First-principles data

When rock-salt RbI in Fm-3m is calculated with HSE06, the computed E_gap is 4.93 eV. In experiments on it, the band gap is 6.3 eV (rock salt, mostly low-temperature values). When the F₈RhSb(001) surface in P1̄, no. 2 is calculated with r2SCAN+rVV10, the specific surface energy is 0.12 J m⁻².